First-principles data

Q: What does LAK on r2SCAN geometries give for an O atom (bonded to 2 In and 1 Zn; to 2 In and 2 Ga without the defect; 1.90 Å from the defect) at an O vacancy (charge +2; the missing O was bonded to 1 In and 2 Zn; nearest metals Zn at 2.0 Å, In at 2.0 Å, Zn at 2.1 Å, Ga at 3.5 Å and In at 3.7 Å) in amorphous multicomponent oxide with In, Ga and Zn cations in a mole ratio of 1:2:1 (remark: such values missed their lab check; a learned potential made the glass; includes a lasting rearrangement of the glass)?
A: The ¹⁷O quadrupolar coupling constant C_Q is 5.29 MHz.

Task: estimate the HSE06 on r2SCAN geometries result for an O atom (bonded to 2 In, 1 Ga and 1 Zn; 3.15 Å from the defect) at interstitial H (charge -1; as H on metal; nearest metals Zn at 1.7 Å, In at 1.8 Å, Ga at 2.8 Å, In at 3.3 Å and In at 3.4 Å) in amorphous multicomponent oxide with In, Ga and Zn cations in a mole ratio of 4:1:1 (remark: such values missed their lab check; a learned potential made the glass; usually not the lowest form at this charge).
Answer: ¹⁷O quadrupolar coupling constant C_Q -1.59 MHz